## ThOS(001)/Ba$_3$P$_2$O$_8$(0001)
r²SCAN+rVV10 with HSE06 band edges results
valence-band edge of ThOS above that of Ba$_3$P$_2$O$_8$: -1.07 eV
conduction-band edge of ThOS above that of Ba$_3$P$_2$O$_8$: -6.28 eV

## P-4m2 AlGaAs2(001) [zincblende (100)] on F-43m ZnSe(100), fit 2
r²SCAN+rVV10 with dielectric-dependent hybrid r²SCAN band edges results
remark: not checked against measurements
valence-band edge of AlGaAs$_2$ above that of ZnSe: 0.59 eV
conduction-band edge of AlGaAs$_2$ above that of ZnSe: -0.31 eV